Simulation summary

According to r2SCAN+rVV10, Pt(111) on a TeO2(100) substrate has a vertical distance across the interface of 1.95 Å. According to r2SCAN+rVV10, CuPd(110) on a rutile-type GeO2(100) substrate has a vertical distance across the interface of 2.11 Å. At the r2SCAN+rVV10 level, Ni(111) on a ZnGa2O4(001) substrate shows a vertical distance across the interface of 1.68 Å. At the r2SCAN+rVV10 level, Ag(001) on a SrF2(111) substrate shows a vertical distance across the interface of 2.61 Å.